Calculations on the (110) L10 IrTa surface (8.1 Å thick) with DFT (r2SCAN) yield a DOS within ~0.2 eV of E_F of 0.841 states/eV per atom.
Calculations on the (001) surface of La2In in Pnma (9.8 Å film) with hybrid DFT (HSE06) yield a DOS within ~0.2 eV of E_F of 0.846 states/eV per atom.
With DFT (PBEsol), we obtain for the (11-20) SnAu2Sb surface in R-3m (4.1 Å thick) a DOS within ~0.2 eV of E_F of 0.425 states/eV per atom.
With MS-B86bl, we obtain for the (100) surface of Pt2GeSn in Pmmn (6.0 Å film) a DOS within ~0.2 eV of E_F of 0.375 states/eV per atom.